DFT-r2SCAN gives Sc4RhAgGa2 (R-3m) a Re εr at 633 nm wavelength of 2.3 and an imaginary part of the dielectric function at 633 nm of 12.
DFT-r2SCAN gives double perovskite Cs2AgInF6 a ΔHf of -2.64 eV per atom.
DFT-r2SCAN predicts that ScRuZn (I4mm) has a ΔHf of -0.42 eV per atom.
DFT-r2SCAN predicts that BaPt2Al5 (Immm) has a Re εr at 633 nm wavelength of -5.1 and an imaginary part of the dielectric function at 633 nm of 16.
DFT-r2SCAN gives Na3Mg2TaO6 (C2/m) a VB1–VB2 splitting of 0.00 eV.
r²SCAN+rVV10 gives C14H10BrN3O3S (P-1) an absolute value of the nuclear quadrupole coupling constant of bromine of 547 MHz and a highest NQR transition frequency for Br of 274 MHz.
r²SCAN+rVV10 gives Rb6Si2OS6 (P2_1/c) a V/N of 28.4 Å³ per atom.
DFT-r2SCAN predicts that Ag8BiSe6 (R-3) has a V/N of 23.3 Å³ per atom.